DFT results

Calculations on the (331) surface of BaPd in Fm-3m with r2SCAN+rVV10 yield a surface energy γ of 0.6 J m⁻². Calculations on the (0001) surface of CoAu2O2 in P-3m1 (NSP calculation) with DFT-r2SCAN yield a surface energy γ of 0.8 J m⁻². Calculations on the (105) surface of TbNi2Si2 in I4/mmm (NSP calculation) with DFT-r2SCAN yield a surface energy γ of 1.8 J m⁻². With r2SCAN+rVV10, we obtain for the (100) surface of Th4B in Pm-3m a surface energy γ of 1.2 J m⁻². Calculations on the (112) surface of SrGa4 in I4/mmm with DFT-PBE yield a surface energy γ of 0.6 J m⁻². Calculations on the (211) surface of Ir3Ge7 in Im-3m with DFT-r2SCAN yield a surface energy γ of 0.9 J m⁻². With DFT-r2SCAN, we obtain for the (11-21) surface of La3CuHfS7 in P63 (remark: perhaps lowered by a distortion) a surface energy γ of 0.6 J m⁻². With DFT-PBE, we obtain for the (111) surface of LaSn in Cmcm a surface energy γ of 0.7 J m⁻². With DFT-PBE, we obtain for the (111) surface of KPt2 in Fd-3m (alternative termination) a surface energy γ of 0.8 J m⁻². Calculations on the (10-12) surface of BaIr2 in P6/mmm with DFT-PBE yield a surface energy γ of 1.0 J m⁻². With DFT-r2SCAN, we obtain for the (331) surface of antifluorite Mg2Sn in Fm-3m a surface energy γ of 0.7 J m⁻². Calculations on the (100) surface of cubic perovskite SrTaO3 in Pm-3m with DFT-r2SCAN yield a surface energy γ of 1.2 J m⁻². Calculations on the (331) surface of fluorite-type CoSi2 in Fm-3m (no spin) with DFT-PBE yield a surface energy γ of 1.6 J m⁻². With r2SCAN+rVV10, we obtain for the (0001) surface of HfTi in P-6m2 a surface energy γ of 2.2 J m⁻². Calculations on the (111) surface of ScPd in Pm-3m with DFT-PBE yield a surface energy γ of 1.3 J m⁻². With DFT-r2SCAN, we obtain for the (10-10) surface of LaNiZn4 in P-6m2 (NSP calculation) a surface energy γ of 1.1 J m⁻². With DFT-PBE, we obtain for the (0001) surface of CsRh3Pb5 in P6/mmm (alternative termination) a surface energy γ of 0.2 J m⁻². Calculations on the (310) surface of Sc3PbC in Pm-3m with DFT-r2SCAN yield a surface energy γ of 1.6 J m⁻². Calculations on the (103) surface of CaIrSi3 in I4mm with DFT-r2SCAN yield a surface energy γ of 1.3 J m⁻². Calculations on the (311) surface of CuBe2 in Fd-3m with DFT-PBE yield a surface energy γ of 2.3 J m⁻². With r2SCAN+rVV10, we obtain for the (10-12) surface of V2CN in P63/mmc a surface energy γ of 3.1 J m⁻². With DFT-r2SCAN, we obtain for the (100) surface of La2Ni5C3 in P4/mbm (NSP calculation) a surface energy γ of 1.9 J m⁻². Calculations on the (100) surface of tiemannite (HgSe) (alternative termination) with DFT-r2SCAN yield a surface energy γ of 1.1 J m⁻². With DFT-r2SCAN, we obtain for the (10-10) surface of La3Mg3Ni2Zn in P-62m (NSP calculation) a surface energy γ of 0.9 J m⁻².